Compound	System	Theory	Remark	Bond dissociation energy (BDE) at 0 K [eV]
gas-phase dissociation Pd(NH2)(hfac) → Pd(NH2) + hfac	hfac: hexafluoroacetylacetonato	PBE0-D3(BJ)//ωB97X-D3(BJ)	not checked against measurements	3.17
gas-phase decomplexation of pyridine from Fe(CO)3(py)	py: pyridine	B2GP-PLYP-D3(BJ)//ωB97X-D3(BJ)	not checked against measurements; spin-contaminated	1.02
gas-phase dissociation RuCpH(CO) → RuH(CO) + Cp	-	CCSD(T)//ωB97X-D3(BJ)	not checked against measurements; some of this molecule's thresholds have a large triples correction	4.02
gas-phase dissociation ScH(NMe2)2 → ScH(NMe2) + NMe2	-	ωB97M-V//ωB97X-D3(BJ)	not checked against measurements	3.83